Simulation summary

compound, space group, case, theory, remark, work function [eV]
TiNb₂Ga₂ (101), "P4/mbm, tetragonal", film thickness 12.4 Å, PBEsol, -, 4.00
ZrTa₈Nb₂, -, "slab model of the (001) surface, thickness ≈ 7 Å, indices referred to the ordered cell, Hf substituted for the outermost Ta", r²SCAN, -, 3.61
LaPtPdGa2, P4/nmm, "(100) surface, 8.6 Å film", PBEsol, -, 3.98
SrAu₂Zn₂ (100), "I4/mmm, tetragonal", film thickness 4.2 Å, HSE06, "doubtful: the k-mesh, or the interpolation on it, may be too coarse", 3.38